| Compound | Symmetry | Case | Functional | Remark | Result |
|---|---|---|---|---|---|
| ScBiSe3 | P21/m | - | DFT-HSE06 | - | volume 28.7 Å³ per atom |
| Ag3ZnIn3 | P63/mmc | (0001) slab, t_film = 8.9 Å | r2SCAN+D3(BJ)-ATM | doubtful | density of states within about 0.2 eV of the Fermi level 0.329 states/eV per atom |
| HgPo | P3121 | (10-10) slab, t_film = 13.3 Å | TASK | - | ionization potential 4.46 eV |
| Sc5ZrAu4 | P4/mmm | silver replacing gold (site 2 of 2), 1-in-16 replacement | MACE-MPA-0 (machine-learned potential) | - | substitution energy 0.98 eV |
| Bi2Sb2Te3 | R-3m | (11-20) surface, 8.7 Å film | MS-B86bl | - | electron affinity 4.08 eV |
| Ta4Mo | I4/mmm | - | PET-OMAD-S (machine-learned potential) | - | energy of formation -0.08 eV per atom |
| RbMgCrBr6 | - | (11-20) surface slab, thickness ≈ 10 Å, I substituted for the outermost Br | DFT-r2SCAN | - | electron affinity 5.56 eV |
| In6AlP3As4 | Cm | neutral P vacancy (site 2 of 3), 42-atom cell | BEEF-vdW | - | density of states within about 0.4 eV of the Fermi level 0.399 states/eV per atom |